Simulation summary

When the reaction Ni(iPr-amd)* → Ni* + iPr-amd* on Ni/Si-terminated NiSi(010) (axes b < a < c) (iPr-amd: N,N'-diisopropylacetamidinate) is calculated with optB88-vdW//rev-vdW-DF2 (remark: the same calculation in rev-vdW-DF2 missed its lab check), the activation barrier from the adsorbed reactant is 0.87 eV. We ran r2SCAN+rVV10//rev-vdW-DF2 on the decomposition of surface-bound Al(C$_2$H$_5$)$_2$Cl to surface-bound Al(C$_2$H$_5$)Cl and C$_2$H$_5$ on aluminum-terminated NiAl(100) (remark: the same calculation in rev-vdW-DF2 missed its lab check) and found that its activation barrier from the adsorbed reactant is 0.20 eV and its energy of the transition state relative to the gas-phase reactant is -2.08 eV. When SiBr$_4$* → SiBr$_3$* + Br* on the Si-terminated Mo$_5$Si$_3$(110) surface is calculated with RPBE//rev-vdW-DF2 (remark: the reactant is unbound in this method, so this means little), the activation barrier from the adsorbed reactant is 0.49 eV. When the reaction Si3H8* → SiH3SiH2* + SiH3* on Si-terminated C54-TiSi2(111) precovered with 3.9 (Cp) per nm² (surface cell area 1.82 nm²) is calculated with rev-vdW-DF2 (remark: this method missed its lab check on clean surfaces' barriers; it may split as it lands; the layer has a lower arrangement that the search missed; the saddle has no imaginary mode on a rigid slab; the layer rearranges into a higher form than its reference, and a lower one may exist; DFT didn't follow the whole path), the activation barrier from the adsorbed reactant is 2.30 eV. When SiH$_2$I$_2$* dissociation to SiH$_2$I* and I* on the Co/Si-terminated CoSi(100) surface at a preadsorbed PF$_3$ coverage of 4.3 nm⁻² (surface cell area 1.17 nm²) is calculated with RPBE//rev-vdW-DF2 (remark: only an estimate, as no saddle converged; the reactant is unbound in this method, so this means little), the activation barrier from the adsorbed reactant is 2.29 eV. We ran r2SCAN+rVV10//rev-vdW-DF2 on dissociation of adsorbed Al(CH$_3$)$_2$Br into Al(CH$_3$)$_2$* and Br* on Al-terminated ZrAl$_3$(110) (D0₂₃ structure) (remark: the same calculation in rev-vdW-DF2 missed its lab check) and found that its activation barrier from the adsorbed reactant is 0.05 eV and its energy of the transition state relative to the gas-phase reactant is -1.62 eV. We ran rev-vdW-DF2 on the reaction RhCp(CO)2* → RhCp(CO)* + CO* on Rh(211) precovered with 1.7 (Cp) per nm² (surface cell area 1.78 nm²) (remark: this method missed its lab check on clean surfaces' barriers; the layer rearranges into a higher form than its reference, and a lower one may exist; an adsorbate's ring lies on the surface, and has nearly left its metal; the search may have missed a lower arrangement of the layer) and found that its activation barrier from the adsorbed reactant is 0.22 eV. We ran r2SCAN+rVV10//rev-vdW-DF2 on the reaction Al(CH3)3* → Al(CH3)2* + CH3* on Mo(321) precovered with 3.0 (CH3)3CN per nm² (1.67 nm² cell) (remark: the same calculation in rev-vdW-DF2 missed its lab check on clean surfaces' barriers; it may split as it lands; the layer has a lower arrangement that the search missed; the layer rearranges into a higher form than its reference, and a lower one may exist; the search may have missed a lower arrangement of the layer) and found that its activation barrier from the adsorbed reactant is 0.19 eV. We ran r2SCAN+rVV10//rev-vdW-DF2 on *SiH$_3$N(CH$_3$)$_2$ → *SiH$_2$N(CH$_3$)$_2$ + *H on the Co/Si-terminated CoSi$_2$(110) facet (remark: the same calculation in rev-vdW-DF2 missed its lab check; an adsorbed state has a lower form, perhaps behind a barrier; it probably has a faster way to split; DFT didn't follow the whole path) and found that its activation barrier from the adsorbed reactant is 0.19 eV. When AlI$_4$* → AlI$_3$* + I*, Al/Cu-terminated η2-CuAl(001), axes b < c < a is calculated with optB88-vdW//rev-vdW-DF2 (remark: the same calculation in rev-vdW-DF2 missed its lab check), the activation barrier from the adsorbed reactant is 0.03 eV. We ran r2SCAN+rVV10//rev-vdW-DF2 on the elementary step BH$_2$OC(CF$_3$)(CHC(CF$_3$)(O))* → BHOC(CF$_3$)(CHC(CF$_3$)(O))* + H* over the Ir(211) slab (remark: the same calculation in rev-vdW-DF2 missed its lab check; a bond is so stretched that an adsorbate may be little more than its pieces; a lower, chelated state may have been missed; the barrier may be far too high, as the path may not begin at the reactant's lowest pose) and found that its activation barrier from the adsorbed reactant is 0.13 eV. We ran optB88-vdW//rev-vdW-DF2 on the reaction SiH3Cl* → SiH2Cl* + H* on Sc/Si-terminated ScSi(010) (axes c < a < b) (remark: the same calculation in rev-vdW-DF2 missed its lab check; a lower path, on which other bonds change too, may exist; it probably has a faster way to split; only an estimate, as no saddle converged) and found that its activation barrier from the adsorbed reactant is 0.40 eV and its energy of the transition state relative to the gas-phase reactant is -0.80 eV. When the reaction Cu(hfac)(cod)* → Cu(cod)* + hfac* on Al-terminated θ-CuAl2(001) precovered with 3.8 C2H5 per nm² (1.83 nm² cell, cod: 1,5-cyclooctadiene, hfac: hexafluoroacetylacetonate) is calculated with r2SCAN+rVV10//rev-vdW-DF2 (remark: the same calculation in rev-vdW-DF2 missed its lab check on clean surfaces' barriers; the layer rearranges into a higher form than its reference, and a lower one may exist; an adsorbed state may be short-lived; it may split as it lands), the activation barrier from the adsorbed reactant is 0.28 eV. We ran optB88-vdW//rev-vdW-DF2 on HCOOH(ads) → HCOO(ads) + H(ads) on Ru(10-15) at an O precoverage of 8.9 nm⁻² (surface cell area 1.35 nm²) (remark: the same calculation in rev-vdW-DF2 missed its lab check on clean surfaces' barriers; the layer rearranges into a higher form than its reference, and a lower one may exist; the search may have missed a lower arrangement of the layer) and found that its activation barrier from the adsorbed reactant is 0.93 eV, its reverse activation barrier from the separately adsorbed products is 1.10 eV and its energy of the transition state less that on the clean surface, both relative to the gas is 0.74 eV. When the reaction Hf(HCl)Cp2NCl* → HfCp2NCl* + HCl* on Hf/N-terminated HfN(100) is calculated with optB88-vdW//rev-vdW-DF2 (remark: the same calculation in rev-vdW-DF2 missed its lab check; a reactant or product has no intact minimum), the activation barrier from the adsorbed reactant is 0.00 eV. We ran r2SCAN+rVV10//rev-vdW-DF2 on the reaction SiF2* → SiF* + F* on Si-terminated ZrSi2(021) (axes c < a < b) (remark: the same calculation in rev-vdW-DF2 missed its lab check; the barrier may be too low, as DFT didn't follow the whole path) and found that its activation barrier from the adsorbed reactant is 0.79 eV and its energy of the transition state relative to the gas-phase reactant is -1.78 eV.